Calculated properties

1. AbC CbA-derived PtSSe/PtS2 bilayer with the upper PtSSe layer translated by 5/12 of the long diagonal, Se-Pt-S from the bottom, sites lettered from the bottom, anions upper-case, strained to a shared lattice, AbC AcB at 1/3: r2SCAN+rVV10 (remark: not checked against measurements) energy measured from that of the AbC AcB stacking sequence 14.42 meV per unit cell, vertical separation between the closest atomic planes of neighboring layers 3.058 Å, electrostatic potential jump from the vacuum below to the vacuum above -521.8 mV
2. HfSe2-supported HfSSe layer (S-Hf-Se bottom to top) in the registry halfway between AbC AcB and AbC BaC, site letters run upward, cations lowercase and anions uppercase, layers constrained to equal in-plane lattice constants: DFT-LDA (remark: not checked against measurements; rough, as the gap is nearly or fully closed) energy measured from that of the AbC AcB stacking sequence 10.18 meV per unit cell, vertical separation between the closest atomic planes of neighboring layers 3.026 Å, electrostatic potential jump from the vacuum below to the vacuum above -54.5 mV